[PBEsol+DMFT] Fe2 S2 Tl1 [I4/mmm], neutral sulfur-on-thallium antisite defect, 25-atom cell: largest lasting magnetic moment of any d shell in the paramagnetic regime = 0.212 μ_B, largest instantaneous d-shell magnetic moment = 1.816 μ_B